Simulation summary

According to HSE06, a (010)-oriented Sn2AgAu surface (P21/m, #11) (6.5 Å thick layer) (remark: doubtful: it includes the strain energy of another functional's geometry) has a surface energy per unit area of 0.58 J/m2.
At the EAM (force field) level, a (0001)-oriented AgPt surface (R-3m, #166) (9.4 Å thick layer) shows a surface energy per unit area of 0.72 J/m2.